Crystal; Symmetry; Case; Functional; Remark; Result
ordered SnSSe0.5Te0.5; P3m1; +0.75% biaxial strain in the (0001) plane; DFT-LDA; -; "electronic density of states near the Fermi level (within about 0.2 eV) 0.230 states/eV per atom; strain energy 0.901 meV atom⁻¹; mean biaxial stress (tension positive) 0.856 GPa"
LiAuTaCl6; R3; -2% uniaxial strain along [1-100]; rev-vdW-DF2; doubtful: the average over energy may be far from the value at the Fermi level itself, and can even change the other way; electronic density of states near the Fermi level (within about 0.2 eV) 0.628 states/eV per atom
ordered Sn0.5Ge0.4Si0.1; Cm; +3% uniaxial strain along [010]; revTPSS; -; "electronic density of states near the Fermi level (within about 0.2 eV) 0.089 states/eV per atom; strain energy 5.597 meV atom⁻¹; uniaxial stress σ (positive in tension) 2.067 GPa"
GeGaSbS4; I-4m2; -; RPBE; -; electronic density of states near the Fermi level (within about 0.2 eV) 0.121 states/eV per atom
Y2PtSnO6; R-3; -; DFT (PBEsol); -; electronic density of states near the Fermi level (within about 0.2 eV) 0.548 states/eV per atom
PbSnBi2; R3m; -; r2SCAN meta-GGA; -; "electronic density of states near the Fermi level (within about 0.2 eV) 0.499 states/eV per atom; Fermi velocity averaged over the Fermi surface 10.59 10⁵ m/s"
Ba2FeNbO6; P4/mmm; +3% biaxial strain in the (001) plane; revTPSS; not the ground state; "electronic density of states near the Fermi level (within about 0.2 eV) 0.223 states/eV per atom; near-E_F spin polarization -29.82 %; maximum atom-resolved spin moment 3.678 μ_B"
ordered Zr0.25Hf0.5Ti0.25Si; Pmm2; -; r2SCAN meta-GGA; doubtful: the k-mesh, or the interpolation on it, may be too coarse; electronic density of states near the Fermi level (within about 0.2 eV) 0.402 states/eV per atom
Ti2NbCu3; P3m1; at 15 GPa; DFT (PBEsol); doubtful: the k-mesh, or the interpolation on it, may be too coarse; electronic density of states near the Fermi level (within about 0.2 eV) 0.942 states/eV per atom
L12 ScPd3; Pm-3m; -; PBE+SOC; -; "electronic density of states near the Fermi level (within about 0.2 eV) 0.645 states/eV per atom; Fermi velocity averaged over the Fermi surface 3.689 10⁵ m/s"
MoReS2Te2; -; two-dimensional crystal; DFT (PBEsol); -; electronic density of states near the Fermi level (within about 0.2 eV) 0.489 states/eV per atom
Ti2NbN3; P-3m1; -; DFT (PBEsol); -; electronic density of states near the Fermi level (within about 0.2 eV) 0.448 states/eV per atom